Calculated properties

cubic InAlTi$_6$N$_2$ (Fm$\bar{3}$m) / LDA (VWN) (remark: doubtful: it includes the strain energy of another functional's geometry) / energy of mixing from Ti3InN and Ti3AlN in the Pm-3m structure 5.769 meV/atom